First-principles data

CSi₇ in Amm2, #38 / DFT-PBEsol (remark: without LO-TO splitting) / top optical phonon 626 cm⁻¹